We ran ωB97M-V//ωB97X-D3(BJ) on gaseous SnF3(OH) (name: trifluoro(hydroxo)tin) (remark: not checked against measurements) and found that its vertical ionization energy is 13.16 eV, its adiabatic ionization energy is 12.08 eV, its vertical electron affinity is 1.05 eV, its adiabatic electron affinity is 2.10 eV and its anion vertical detachment energy is 3.74 eV. When gaseous Ru(acac)(cod) (name: (acetylacetonato)(1,5-cyclooctadiene)ruthenium) is calculated with B2GP-PLYP-D3(BJ)//ωB97X-D3(BJ) (remark: not checked against measurements), the vertical ionization energy is 6.86 eV, the adiabatic ionization energy is 6.62 eV, the vertical electron affinity is 1.27 eV, the adiabatic electron affinity is 1.35 eV and the anion vertical detachment energy is 1.42 eV. When gaseous Ta(OH)2 (name: dihydroxotantalum) is calculated with ωB97M-V//ωB97X-D3(BJ) (remark: not checked against measurements; a ground state's spin is unsure), the vertical ionization energy is 7.32 eV, the adiabatic ionization energy is 7.09 eV, the vertical electron affinity is 0.23 eV and the adiabatic electron affinity is 0.37 eV. We ran CCSD(T)//ωB97X-D3(BJ) on gaseous AlH2(CF3) (name: dihydrido(trifluoromethyl)aluminium) and found that its vertical ionization energy is 11.58 eV. We ran r2SCAN-D4//ωB97X-D3(BJ) on gaseous WCl5(NCMe) (name: (acetonitrile)pentachlorotungsten) (remark: not checked against measurements) and found that its vertical ionization energy is 7.63 eV, its adiabatic ionization energy is 7.53 eV, its vertical electron affinity is 2.50 eV, its adiabatic electron affinity is 2.87 eV and its anion vertical detachment energy is 2.99 eV. When gaseous GaMe3(NHMe2) (name: (dimethylamine)trimethylgallium) is calculated with r2SCAN-D4//ωB97X-D3(BJ) (remark: not checked against measurements), the vertical ionization energy is 8.34 eV and the adiabatic ionization energy is 7.45 eV. We ran ωB97M-V//ωB97X-D3(BJ) on gaseous NbF (name: niobium monofluoride) (remark: not checked against measurements) and found that its vertical ionization energy is 7.25 eV, its adiabatic ionization energy is 7.20 eV and its vertical electron affinity is 0.90 eV. We ran r2SCAN-D4//ωB97X-D3(BJ) on gaseous CoO2 (name: cobalt dioxide) (remark: not checked against measurements; a ground state's spin is unsure) and found that its vertical ionization energy is 10.44 eV, its vertical electron affinity is 3.00 eV and its adiabatic electron affinity is 3.13 eV.